{"formula": "V_O–N complex near the a-HfO₂/a-In₂O₃ interface", "case": "2.0 Å into the amorphous HfO2 from interface 1", "xc": "hybrid DFT (HSE06)", "remark": "one site in one model; one charge is only metastable; includes a wider rearrangement of the stack; this method missed its lab check", "(+1/0) charge transition level above the a-In₂O₃ VBM [eV]": 2.81, "(+1/-1) charge transition level above the a-In₂O₃ VBM [eV]": 2.30}